At the Stillinger-Weber (force field) level, the (110) β-HgS surface (t_film = 12.5 Å) shows a γ_surf of 0.66 J m-2.
According to DFT-PBEsol, a (111) slab of purple gold (AuAl2) (t_film = 13.9 Å) has a γ_surf of 1.20 J m-2.
At the DFT (LDA) level, the (001) rutile-type WO2 surface (t_film = 8.0 Å) (remark: doubtful: it includes the strain energy of another functional's geometry) shows a γ_surf of 2.15 J m-2.
At the DFT-PBE level, the (11-20) ordered ZnSe0.5S0.5 surface in P3m1, #156 (t_film = 7.8 Å) (remark: doubtful: it includes the strain energy of another functional's geometry) shows a γ_surf of 0.37 J m-2.
At the PET-OMat-S (machine-learned potential) level, the (11-20) MoN surface in P63/mmc, #194 (t_film = 4.2 Å) shows a γ_surf of 2.14 J m-2.
According to EAM (force field), the (001) WMo2 surface in I4/mmm, #139 (t_film = 18.8 Å) has a γ_surf of 2.36 J m-2.
At the MACE-MPA-0 (machine-learned potential) level, the (110) CsCl-type LaHg surface in Pm-3m, #221 (t_film = 13.8 Å) shows a γ_surf of 0.64 J m-2.
According to DFT-PBEsol, the (111) bcc Fe surface in Im-3m, #229 (t_film = 14.6 Å) has a γ_surf of 3.19 J m-2. Measurements on Fe (δ, Im-3m) find a mean surface energy of 1.91 J/m² (at melting point, in argon, zero creep).
According to DFT-PBE, the (110) surface of Ni2ZnCu in Fm-3m (6.0 Å film) (remark: doubtful: it includes the strain energy of another functional's geometry) has a γ_surf of 1.66 J m-2.
According to DFT-PBEsol, the (11-20) ordered Ga0.75Al0.25N surface in P3m1, #156 (t_film = 4.8 Å) (remark: doubtful: it includes the strain energy of another functional's geometry) has a γ_surf of 2.14 J m-2.
According to DFT (LDA), the (111) Te surface in Pm-3m, #221 (t_film = 3.6 Å) has a γ_surf of 0.64 J m-2.
According to DFT-PBE, the (11-20) surface of YCoO3 in R-3c (10.6 Å film) (remark: doubtful: it includes the strain energy of another functional's geometry) has a γ_surf of 1.12 J m-2.